| Formula | Symmetry | System | Method | Remark | Result |
|---|---|---|---|---|---|
| amorphous SiO2 with 4.1 Si-CH3 groups/nm² | - | C atom (in a molecule with no bond to the surface; bonded to 2 H, N and C; one of 4 alike) of intact adsorbed Zr(NEtMe)4, adsorbed at a surface density of 0.69 × 10¹⁴ per cm² | r2SCAN ΔSCF on r2SCAN+rVV10 geometries | not checked against measurements; one small patch, and a learned potential made the glass | core-level C 1s binding-energy shift (relative to C bonded to 2 H, N and C in gaseous Zr(NEtMe)4) -0.76 eV; initial-state part of the C 1s shift (relative to C bonded to 2 H, N and C in gaseous Zr(NEtMe)4) -0.14 eV; final-state (screening) part of the C 1s shift (relative to C bonded to 2 H, N and C in gaseous Zr(NEtMe)4) -0.62 eV |
| pristine Ru(0001) slab | - | band of the antisymmetric C-H stretch of CH3 bonded to Ru and Si (2 modes per cell) at the reacting site before the step Cl* + SiMe3* → SiMe3Cl (earlier: SiMe3Cl dissociates at its bond to Cl), cell covering 1.0 square nanometres | GGA-PBEsol | such values missed their lab check in r2SCAN+rVV10 | ω_harm (intensity-weighted mean) 3049 cm⁻¹ |
| Pca2_1 ZrO2 (011) slab in vacuum (8 cation layers) | - | 38 Å² surface cell with 1 × (3 O removed, 2 N substituted in) on each side, polar along [001] | r2SCAN+rVV10 | not checked against measurements; it may have no barrier to the lower form; only metastable | mean Bader charge of the cations in cation layer 7 from the face the polarization points toward 2.57 e; mean Bader charge of the cations in cation layer 8 from the face the polarization points toward 2.53 e |
| c-In2O3 | - | O-site Se (Se_O), electrically neutral | r²SCAN | - | shortest Se–In interatomic distance 2.42 Å; Se–In stretching force constant for the nearest In atom 12.0 eV/Å²; interatomic distance r(Se–In) to the 2nd through 3rd closest In atoms 2.50 Å; k_stretch(Se–In) for the 2nd–3rd closest In atoms to Se 8.4 eV/Å²; d(Se–In) for the 4th nearest In atom 2.58 Å; spring constant along the line from selenium to the 4th closest indium atom 6.3 eV/Å² |
| Ba3Al2Sn2 | #71 | r2SCAN-optimized geometry with lattice parameters a < b < c | LAK | - | Sharvin conductance per unit area through the (111) plane 0.177 ×10¹⁵ S/m² |
| amorphous HfO2 with 6.7 OH per nm² | - | reaction O-H* + HfCp(NMe2)3 → O-Hf(C5H5)(NMe2)2* + HNMe2 (HfCp(NMe2)3 = (cyclopentadienyl)tris(dimethylamido)hafnium) at a full inhibitor layer of bis(dimethylamino)dimethylsilane (bound by SiMe2(NMe2)2 + H* → SiC4H12N* + C2H7N; 1.7 per nm²), 1.19 nm² cell, gas at 10 Pa | transition-state theory on optB88-vdW//r2SCAN+rVV10 | not checked against measurements; a product has no bond to the surface, and might desorb; a surface atom is drawn up, over an unknown barrier; one patch of a glass that a learned potential made; with estimated vibrations | log10(net TOF / s⁻¹) at 150 °C, without competing reactions -19.7; log10(net TOF / s⁻¹) at 250 °C, without competing reactions -17.3; log10(net TOF / s⁻¹) at 350 °C, without competing reactions -15.7 |
| Sb(OH)2–OSb(OH)2 molecule in water | - | reactant, before attack at the bond written as a dash | ωB97M-V/SMD//B3LYP-D4 | - | Wiberg bond index (WBI) for the Sb-O bond to the departing group 0.71; IAO charge on the central Sb atom 1.59 e; IAO charge on the leaving O -1.02 e; ε_HOMO -9.586 eV; E(LUMO) (may correspond to a diffuse state) 0.542 eV |
| gas-phase reaction SiF2 → SiF + F | - | - | r2SCAN-D4//PBE0-D3(BJ) | - | bond dissociation enthalpy at 298 K 633.5 kJ/mol |